Crystal	Space group	Case	Functional	Remark	Result
chalcopyrite cadmium tin diarsenide	-	-	LDA	-	lowest optical phonon at the zone centre (negative if imaginary) 43.81 cm⁻¹
Ta2MoGa	P4/mmm	-	PBEsol	without LO-TO splitting	highest zone-center phonon frequency 244 cm-1
Sr2CuZnN	P4/mmm	-	LDA	-	formation energy -0.41 eV/atom
TaRu3Co2	P-6m2	-	PBEsol+SOC	-	computed band gap 0.00 eV
Ga5Al3Sb4As4	Amm2	-3% uniaxial strain along [100]	PBEsol	-	computed band gap 0.00 eV
Ca2Rh2Hg	Immm	-	optB88-vdW	-	density of states within about 0.2 eV of the Fermi level 0.671 states/eV per atom
CaHgZn2Te4	I-4	-	r²SCAN	without LO-TO splitting	highest zone-center phonon frequency 202 cm-1
Ca3AgIn2	P4/mmm	-	LDA	doubtful	density of states within about 0.2 eV of the Fermi level 0.492 states/eV per atom
TiNbMo2	Pm	-	OFR2	-	volume 16.0 Å³/atom
Hf4GaGeC2	P-6m2	-	r²SCAN	-	formation energy -0.90 eV/atom
TiAuB	Cmcm	on the lattice of TiCuB	HSE06	-	computed band gap 0.00 eV
Nb2TaVC4	R-3m	-	MACE-MPA-0 (machine-learned potential)	-	bulk modulus 325 GPa
CrAsS4	C2/m	-	r2SCAN+rVV10	without LO-TO splitting	highest zone-center phonon frequency 379 cm-1
Cu2MnGeS2Te2	Fmm2	-	r²SCAN	-	computed band gap 0.17 eV
2H-tungsten(IV) selenide	P63/mmc	+6.75% shear strain between [1-100] and [11-20]	r2SCAN+D3(BJ)	-	lowest optical phonon at the zone centre (negative if imaginary) 21.20 cm⁻¹
YbNi4Zn	F-43m	-	MACE-MPA-0 (machine-learned potential)	-	shear modulus (Hill average) 58.03 GPa; Young's modulus (Hill average) 150.5 GPa; elastic constant C11 187.9 GPa; elastic constant C12 90.83 GPa; elastic constant C44 65.38 GPa; Poisson's ratio (Hill average) 0.296